Simulation summary

| Formula | Theory | Remark | Result |
|---|---|---|---|
| non-crystalline Y–Al–Hf–O (18 at.% Y, 11.9 at.% Al, 8.4 at.% Hf and 61.7 at.% O) | r²SCAN with HSE06's shift | a learned potential made the glass | computed Tauc-plot optical bandgap 5.61 eV; refractive index at 633 nm 1.916 |
| amorphous Zn63Ga37 oxide | r²SCAN with HSE06's shift | a learned potential made the glass | refractive index at 633 nm 1.960 |